Crystal & Space group & Functional & Remark & Result \\
\hline
K₂Ba₂OTe₂ & No. 139 & r2SCAN & - & computed band gap 2.13 eV \\
TbMnWO₆ & No. 4 & r2SCAN+U & 4f moments left out & largest atomic moment 3.28 μB; magnetisation 0.00 T; lead of parallel spins over the best other order -4.2 meV per magnetic atom \\